Computed values

Task: estimate the PBEsol0 result for orthorhombic SnPb3STeSe2 (space group Pmm2).
Answer: theoretical band gap 1.3 eV

Task: estimate the revPBE0 result for orthorhombic RuGa2 (space group Fddd) (at a pressure of 3 GPa).
Answer: volume 14 Å³/atom

Q: What does PET-OMat-S+D3(BJ) (machine-learned potential) give for tetragonal InGaAl2Sb4 (space group P-42m)?
A: The formation energy is 0.0 eV/atom.

Task: estimate the PBEsol result for orthorhombic Y2Pd4SnSi3 (space group Amm2).
Answer: density of states within about 0.2 eV of the Fermi level 0.451 states/eV per atom, shear modulus (Hill average) 40.78 GPa, Young's modulus (Hill average) 110.8 GPa, Poisson's ratio (Hill average) 0.359, longitudinal speed of sound in a polycrystal 4.964 km/s and transverse speed of sound in a polycrystal 2.330 km/s

Task: estimate the MACE-MPA-0+D3(BJ) (machine-learned potential) result for monoclinic InSbSeTe2 (space group C2/m) (+1% uniaxial strain parallel to [010]).
Answer: volume 30 Å³/atom

Task: estimate the r2SCAN+rVV10 result for trigonal Hg3Zn3Se5Te (space group P3m1).
Answer: volume 27 Å³/atom

Task: estimate the PBEsol result for Mg3Cu3S4Te2 (space group P3m1) (at 2 GPa) (remark: without LO-TO splitting).
Answer: highest zone-center phonon 418 cm-1

Task: estimate the r2SCAN result for rhombohedral NiZrO3 (space group R-3) (+1.5% isotropic strain within the (10-10) plane).
Answer: largest spin moment on one atom 1.691 μB, energy relative to the unstrained cell 3.765 meV/atom and mean in-plane stress, positive in tension 3.508 GPa

Task: estimate the HSE06 result for MgSn3O4 (space group Pmm2) (remark: doubtful: it includes the strain energy of another functional's geometry).
Answer: formation energy -1.5 eV/atom

Q: What does PBEsol on HSE06 bands+SOC give for pseudocubic Si3P4 (space group P-43m) (+0.75% isotropic strain within the (110) plane) (remark: doubtful)?
A: The electron mobility at 300 K (mean over directions) is 276.2 cm²/(V s) and the electron mobility at 300 K (in the strained plane, on average) is 305.1 cm²/(V s).

Q: What does GFN1-xTB (tight binding) give for B3 aluminum phosphide (+2.4% uniaxial strain parallel to [111])?
A: The volume is 22 Å³/atom.

Task: estimate the rVV10 result for trigonal ordered Ga0.875Al0.125S (space group P3m1) (-1% uniaxial strain parallel to [11-20]).
Answer: energy relative to the unstrained cell 0.698 meV/atom and uniaxial stress, positive in tension -1.010 GPa

Task: estimate the MACE-MPA-0 (machine-learned potential) result for Co2CuAl (space group Fm-3m).
Answer: shear modulus (Hill average) 64.92 GPa, Young's modulus (Hill average) 172.9 GPa, elastic constant C11 203.8 GPa, elastic constant C12 154.8 GPa, elastic constant C44 121.6 GPa and Poisson's ratio (Hill average) 0.332

Q: What does r2SCAN give for trigonal Ca3S2Se (space group P-3m1) (-1.2% isotropic strain within the (10-10) plane)?
A: The volume is 24 Å³/atom.

Task: estimate the PET-OMAD-S (machine-learned potential) result for tetragonal Ca2AgY (space group P4mm).
Answer: bulk modulus 30 GPa

Q: What does HSE06 give for Ag3NbSeTe3 (space group R3m)?
A: The theoretical band gap is 1.6 eV.

Task: estimate the revTPSS result for orthorhombic ordered Mg0.6Hg0.4O (space group Immm).
Answer: theoretical band gap 0.0 eV

Task: estimate the PBEsol+SOC result for cubic MgHfRhGa (space group F-43m).
Answer: density of states within about 0.2 eV of the Fermi level 0.503 states/eV per atom

Task: estimate the LDA result for wurtzite BeO (space group P63mc) (+2.4% uniaxial strain along [1-100]).
Answer: theoretical smallest direct gap 7.369 eV
Experimentally, unstrained BeO (P63mc) has a band gap of 10.59 eV (ground-state structure, not zinc-blende; at Γ).

Q: What does r2SCAN+rVV10 give for SrPbCl2I2 (space group P-1)?
A: The theoretical smallest direct gap is 3.522 eV.

Task: estimate the LDA result for zinc-blende InP (space group F-43m) (-2.25% biaxial strain in the (110) plane).
Answer: energy relative to the unstrained cell 10.75 meV/atom and mean in-plane stress, positive in tension -3.089 GPa

Task: estimate the Stillinger-Weber (force field) result for orthorhombic Cd3Zn2Se2Te3 (space group Imm2) (+1% isotropic strain within the (010) plane) (remark: without LO-TO splitting).
Answer: highest zone-center phonon 302 cm-1

Task: estimate the PBEsol result for monoclinic MgPb5SSe5 (space group P2/m) (+3% isotropic strain within the (001) plane) (remark: without LO-TO splitting).
Answer: highest zone-center phonon 197 cm-1

Q: What does PBEsol give for orthorhombic MgCuAl (space group Cmcm)?
A: The longitudinal speed of sound in a polycrystal is 6.035 km/s, the transverse speed of sound in a polycrystal is 3.517 km/s and the elastic Debye temperature is 459.3 K.

Task: estimate the PBEsol result for monoclinic Sr2YAgSe4 (space group P2/m) (at a pressure of 8 GPa).
Answer: volume 23 Å³/atom

Q: What does PET-OMat-S (machine-learned potential) give for cubic Zr2MoPd (space group Fm-3m)?
A: The volume is 19 Å³/atom.

Q: What does r2SCAN give for cubic nickel diantimonide (NiSb2) (space group Fm-3m) (in the PtSb2 lattice) (remark: without LO-TO splitting)?
A: The highest zone-center phonon is 94 cm-1.

Task: estimate the LDA result for cubic MgZnTl2F6 (space group Fm-3m).
Answer: volume 13 Å³/atom

Q: What does r2SCAN give for orthorhombic Li2MgBrCl3 (space group Amm2)?
A: The electron effective mass is 0.38 m_e.

Q: What does PBEsol give for tetragonal LaFe2Si2 (space group I4/mmm)?
A: The volume is 16 Å³/atom.

Task: estimate the HSEsol result for orthorhombic ordered Mo0.25W0.75 (space group Immm) (-1% isotropic strain within the (010) plane).
Answer: volume 15 Å³/atom

Q: What does PBEsol give for orthorhombic CuIrSiS4 (space group Imma)?
A: The elastic Debye temperature is 430.6 K.